Simulation summary

| crystal | symmetry | theory | result |
|---|---|---|---|
| Ti2Nb3O7(PO4)3 | P2/c | r2SCAN | crystallographic density D_x 4.11 g/cm3; energy above the convex hull of competing phases 34 meV per atom |
| In2TiTe4(001) surface | I-4 | r2SCAN | E_ad (intact CH4, r2SCAN) -0.06 eV |
| MgRhSn2(101) surface | Pnma | r2SCAN | surface energy γ 0.62 J/m2 |
| La2Ni2O5 | C2/c | r²SCAN+U | formation energy per atom -2.55 eV/atom |